We ran r2SCAN+U on Mn₁₁Co₄O₂₄ (Pmn2₁, no. 31) and found that its density is 5.06 g cm⁻³ and its energy above the convex hull of competing phases is -2 meV/atom.